DFT results

When a surface Co atom (bonded to 7 Si, and to C of the adsorbate; 0.5 Å below the adsorbate-free surface's top heavy atom) beside intact adsorbed Co2(CO)8 on bare CoSi2(111), ending in a Si-Co-Si trilayer (coverage 0.91 per nm²) is calculated with PBEsol ΔSCF on r²SCAN+rVV10 geometries (remark: its lab check passed, but had no case like this; its calibration, in a metal, may not carry over; at best metastable, as a reacted form is lower), the EB(Co 2p3/2) (EF = 0, calibrated to one experimental line) is 778.88 eV.

When a surface Co atom (bonded to H and 9 Co; level with the adsorbate-free surface's top heavy atom; one of 3 alike) beside reacted AlHMe2 (split into CH3Al (on Co), H (on Co) and CH3 (on Co)) on clean Co(0001) (1.19 nm⁻² coverage) is calculated with RPBE ΔSCF on r²SCAN+rVV10 geometries (remark: its lab check passed, but had no case like this; its calibration, in a metal, may not carry over; other products may be lower; about the mean of a spin-split line), the EB(Co 2p3/2) (EF = 0, calibrated to one experimental line) is 778.17 eV.

When a Co atom (bonded to 5 C and Co) of intact adsorbed dicobalt hexacarbonyl tert-butylacetylene on bare Ge(100) slab with p(2×2) dimer buckling (0.78 nm⁻² coverage) is calculated with r²SCAN ΔSCF on r²SCAN+rVV10 geometries (remark: its lab check passed, but had no case like this; partly dissociated, with a bond stretched by over 18%; its calibration, in a metal, may not carry over; less sure for a transition metal in a compound), the Co 2p3/2 BE (vs. E_vac of the adsorbate-free surface, one-point calibration to experiment) is 785.53 eV.

When a Co atom (in C12H9Co2O6; bonded to 5 C, and to 2 Ru of the surface) of reacted dicobalt hexacarbonyl tert-butylacetylene (split into C12H9Co2O6 (on O and Ru) and H (on Ru)) on Ru(0001), with a quarter layer of O in hcp hollows (2×2) (coverage 0.57 per nm²) is calculated with RPBE ΔSCF on r²SCAN+rVV10 geometries (remark: its lab check passed, but had no case like this; its calibration, in a metal, may not carry over; other products may be lower; less sure for a transition metal in a compound), the EB(Co 2p3/2) (EF = 0, calibrated to one experimental line) is 779.34 eV.

We ran RPBE ΔSCF on r²SCAN+rVV10 geometries on a Co atom (bonded to 3 C and Co, and to Rh of the surface) of intact adsorbed dicobalt hexacarbonyl tert-butylacetylene on clean Rh(111) (1.01 nm⁻² coverage) (remark: its lab check passed, but had no case like this; partly dissociated, with a bond stretched by over 18%; its calibration, in a metal, may not carry over; at best metastable, as a reacted form is lower; less sure for a transition metal in a compound) and found that its EB(Co 2p3/2) (EF = 0, calibrated to one experimental line) is 778.73 eV.